Calculated properties

crystal	space group	system	method	remark	result
Al2CS	No. 160	(11-20) face, film 6.9 angstroms in thickness	PBE	-	mean nearest-neighbour distance 2.007 angstrom; film thickness t from the outermost nuclear positions 5.622 angstrom; closest atom–atom distance 1.853 angstrom
LiCuS	P63/mmc	(11-20) surface, 5.8 Å film	r2SCAN+D3(BJ)	-	electron affinity 3.18 eV
FeNiB2 (iron nickel boride)	No. 11	-	PET-MAD-S 1.6 (machine-learned potential)	-	atomic volume 7.8 Å3/atom
BiSb3Te6	Cm	-	PBE+D3(BJ)	-	atomic volume 32.0 Å3/atom
Ba2P	R-3m	(10-11) surface, 7.8 Å film	PBEsol	-	workfunction 2.08 eV
Hf4ZrS10	C2/m	-	PBE+D3(BJ)	-	bulk elastic modulus 40 GPa
Ba2MgB6O12	R-3	Na substituting for Ba, 1 in 4	PBE	doubtful: the moment doesn't fit the electron count, so bands are partly filled on this k-mesh	total spin moment ms of the cell 0.769 Bohr magnetons; highest spin moment of any atom 0.164 Bohr magnetons
PbSiC2	No. 160	(11-20) face, film 6.8 angstroms in thickness	PBEsol	-	mean nearest-neighbour distance 1.837 angstrom; film thickness t from the outermost nuclear positions 6.691 angstrom; closest atom–atom distance 1.401 angstrom